We ran GGA-PBEsol on neutral helium in an interstitial position (He_i) in RuCoPbO6 [P312] (simulation box of 27 atoms) and found that its density of states within about 0.4 eV of the Fermi level is 0.519 states/eV per atom, its spin polarisation near the Fermi level is 11.90 %, its net spin moment of the cell is 2.934 μB and its largest spin moment on one atom is 0.512 μB.